Calculated properties

formula; system; method; remark; activation energy of the defect diffusion coefficient, charge +1, 100–400 °C [eV]; log10 of the frequency factor D_0 for diffusion in cm²/s, charge +1, 100–400 °C
interstitial hydrogen in low-density amorphous InGaZnO4 (4.75 g/cm³); model 4 (168 atoms/cell); HSE06 (relaxed in HSE06) + transition-state theory with r²SCAN prefactors; "a learned potential made the glass; the activation energy is too high, to judge by measurements"; 1.35; -1.5